formula & symmetry & method & B0 [GPa] \\
\hline
chromium selenide bromide & P3m1, No. 156 & r2SCAN+rVV10 & 32 \\
Pd4Sc2YZn & R-3m, No. 166 & PBEsol & 102 \\